Calculated properties

We ran LAK + Boltzmann transport with a constant mean free path on Ta2Be (I4/mcm, tetragonal) (r2SCAN-relaxed structure) (remark: not checked against measurements) and found that its transverse orbital magnetoresistance Δρ/ρ (averaged over three axes, with field times mean free path at 100 T nm) is 2.5 %, its transverse orbital magnetoresistance Δρ/ρ (averaged over three axes, with field times mean free path at 1000 T nm) is 62 %, its longitudinal orbital magnetoresistance Δρ/ρ (averaged over three axes, with field times mean free path at 100 T nm) is 1.1 % and its longitudinal orbital magnetoresistance Δρ/ρ (averaged over three axes, with field times mean free path at 1000 T nm) is 17 %.